Simulation summary

| Compound | Space group | Case | Functional | Result |
|---|---|---|---|---|
| tetragonal LaAsO4 (lanthanum orthoarsenate) | I4_1/a | interstitial O | HSE06 hybrid DFT | trap level E_t − E_v (1+/2+) 1.15 eV; trap depth E_c − E_t (1+/2+) 5.12 eV; trap level E_t − E_v (0/1+) 1.42 eV; trap depth E_c − E_t (0/1+) 4.86 eV; trap level E_t − E_v (2−/0) 3.29 eV; trap depth E_c − E_t (2−/0) 2.99 eV |
| AlN (aluminium nitride) | - | defect pair of Al-site Hf and N-site C | r2SCAN meta-GGA | lowest calculated energy vs. the NN pair (charge 0, separation 3.08 Å) -0.22 eV; lowest calculated energy vs. the NN pair (charge 0, separation 3.64 Å) 0.38 eV; lowest calculated energy vs. the NN pair (charge 0, separation 4.37 Å) 0.55 eV |
| orthorhombic ScPtAl | Pnma | (101) slab, outermost layer ScPt, subsurface Sc | r2SCAN meta-GGA | mean in-plane tensile surface stress 2.0 N/m |
| orthorhombic Ti2VIr | Ama2 | (100) slab, outermost layer half a plane of Ti, subsurface TiVIr | r2SCAN meta-GGA | surface energy γ 2.40 J m⁻² |